Computed values

Task: estimate the transition-state theory on HSE06-D3(BJ)//r2SCAN+rVV10 result for the reaction OH* + EtSH → SEt* + H2O (EtSH = ethanethiol) on a-SiO2 (4.1 OH/nm²) (supercell area 1.45 nm², p_gas = 10 Pa) (remark: r2SCAN+rVV10 missed its lab check on sticking probabilities; one patch of a glass that a learned potential made; the slab has a lower form).
Answer: lg(r_net / s⁻¹) per site, competing pathways excluded, T = 150 °C -12.3, lg(r_net / s⁻¹) per site, competing pathways excluded, T = 250 °C -10.0, lg(r_net / s⁻¹) per site, competing pathways excluded, T = 350 °C -8.5 and lg(r_net / s⁻¹) per site, competing pathways excluded, T = 450 °C -7.3

Task: estimate the TASK on r2SCAN geometries result for Si (Fd-3m) with C on 0.781% of the Si sites (3.9×10²⁰ cm⁻³) (periodic array of neutral dopants, at the undoped r2SCAN lattice, no spin-orbit coupling) (remark: not checked against measurements).
Answer: doping-induced valence band edge shift (aligned at the host cores) 0.000 eV, band-unfolding weight of the VBM state 98 %, carbon character of the valence band edge 0.7 %, energy shift of the bottom of the conduction band on doping, with the cores of the host atoms lined up -0.007 eV, spectral weight retained by the conduction band edge 94 % and carbon character of the conduction band edge 1.5 %

Q: What does r2SCAN+rVV10 give for a fully strained (unrelaxed in-plane) epitaxial Au layer on Mo(110) (remark: this method missed its lab check on wetting)?
A: The film growth energy per atom for ML 1 with unstrained bulk metal as the reference (negative sign = wetting) is -0.59 eV, the layer 2 addition energy per atom, relative to the equilibrium bulk metal is -0.04 eV, the layer 3 addition energy per atom, relative to the equilibrium bulk metal is 0.06 eV, the change in surface energy on adding the first monolayer, relative to the bulk metal is -1.34 J/m^2, the binding energy per atom of the first monolayer relative to free atoms (positive = bound) is 4.40 eV and the energy cost per atom of placing the first monolayer in the second layer, with the substrate's top layer above it is 1.42 eV.

Q: What does r²SCAN give for an O atom (bonded to 2 Ga and 2 Zn; 3.97 Å from the defect) at an O vacancy (charge +2; the missing O was bonded to 2 In and 2 Zn; nearest metals In at 2.0 Å, Zn at 2.2 Å, Zn at 2.3 Å, Ga at 3.4 Å and Ga at 3.8 Å) in amorphous InGaZnO4 with a low mass density of 5.24 g cm⁻³ (remark: such values missed their lab check; a learned potential made the glass; includes a lasting rearrangement of the glass; the sign means little, as η is near 1)?
A: The ¹⁷O quadrupolar coupling constant C_Q is -2.71 MHz and the EFG asymmetry parameter η is 0.97.

Task: estimate the r2SCAN+rVV10 with PBEsol's Born charges and ε∞ result for rutile-type TiO2 with 2 substitutional La on the Ti sublattice and 2 interstitial Li per 8-formula-unit cell (lowest arrangement found, stress-free, space group Ima2, the ideal rutile cell's axes a ≤ b, single domain at 0 K and fixed strain) (remark: this method missed its lab check; the cell is polar, so this may be a frozen ferroelectric's response; undoped rutile TiO2 comes out much too soft).
Answer: smallest eigenvalue of the static dielectric tensor 20.8, intermediate principal static dielectric constant 25.6 and maximum static dielectric eigenvalue ε_max 43.7

Task: estimate the rev-vdW-DF2//r2SCAN+rVV10 result for the reaction O-H* + MoOCl4 → O-MoOCl3* + HCl at a full inhibitor layer of acetylacetone (enol) (bound by Hacac + OH* → C5H7O2* + H2O; 3.6 per nm²) on a-Al2O3 (7.2 OH/nm²) (in-plane cell area 1.11 nm²) (remark: not checked against measurements; a product has no bond to the surface, and might desorb; one patch of a glass that a learned potential made; the slab has a lower form).
Answer: reaction energy before product desorption, relative to the separated reactants 1.18 eV and ΔE, separated reactants → separated products 0.21 eV

Q: What does B3LYP-D4/C-PCM give for the first intermediate in the aqueous cleavage of the B-N bond of B(NH2)(OH)-NHB(NH2)2 (a cluster model of boron nitride) by OH⁻ (3 further explicit waters, etchant at 1 mol/L, associative path; at this point: adduct)?
A: The internuclear distance of the scissile B–N bond to the leaving group is 1.522 Å.

Task: estimate the GGA-PBEsol result for Na/Sc co-doped rocksalt ZnO with 4.17% Na and 4.17% Sc on the cation sites (unstressed, disorder represented by a single Zn44Na2Sc2O48 quasirandom cell) (remark: the same calculation in HSE06 missed its lab check).
Answer: calculated E_g (counting any defect levels) 1.0 eV

Task: estimate the ωB97X-D3(BJ) result for gaseous AlCl2(NSi2H6)⁻ (doublet, anion of: dichloro(disilylamido)aluminium).
Answer: net Hirshfeld charge on the Al atom 0.18 e, least positive Hirshfeld partial charge among the chlorine atoms -0.34 e, most positive chlorine Hirshfeld atomic charge -0.32 e, Hirshfeld charge on the disilylamido ligand -0.53 e, Hirshfeld spin density on Al 0.73 and lowest integrated spin density on a single Cl atom (Hirshfeld partitioning) 0.07

Task: estimate the r2SCAN on r2SCAN+rVV10 geometries result for a C atom (bonded to H, O and 2 C) of gaseous isopropoxodimethylaluminium (AlMe2(OiPr)) (one molecule in free space).
Answer: net Bader charge of the carbon atom in the ground state 0.58 e and q_Bader(C) with the core hole (hole charge included) -0.53 e

Task: estimate the rev-vdW-DF2 result for the reaction Ti(N(CH3)2)2NCl* → Ti(N(CH3)2)2N* + Cl* on N/Ti-terminated TiN(100) (remark: this method puts whole depositions too far uphill).
Answer: reaction energy at infinite separation of the adsorbed species 0.60 eV

Task: estimate the r2SCAN + Boltzmann transport with a constant relaxation time result for hexagonal MgIr2 in P63/mmc (r2SCAN-optimized geometry) (remark: this method missed its lab check on Hall coefficients for a constant mean free path).
Answer: ordinary Hall coefficient R_0 at 295 K in a weak field parallel to a (negative for electron-like carriers) 1.92 ×10⁻¹⁰ m³/C, ordinary Hall resistivity per unit field ρ_H/B at 295 K for weak B along c (negative for electron-like conduction) 5.12 ×10⁻¹⁰ m³/C and ordinary ⟨R_H⟩ (295 K, B → 0, orientation average) 2.99 ×10⁻¹⁰ m³/C